Computed values

According to DFT-PBE, Nb$_{4}$SiB$_{4}$ (No. 71) has a D$_{calc}$ of 7.05 g/cc, a decomposition energy (negative if stable) of 139 meV/atom, a cohesion energy of 7.01 eV/atom and a DOS at E$_{F}$ of 0.56 per eV per atom.
According to DFT (r2SCAN), AuNbS$_{2}$ (No. 194) has a bulk elastic modulus of 115 GPa.
At the DFT (r2SCAN) level, LuCo4Au (F-43m) shows a cell volume per atom of 14 A^3/atom.
At the DFT (r2SCAN) level, SrBeC$_{4}$ (No. 155) shows a magnetization M of 0.0 μB/atom.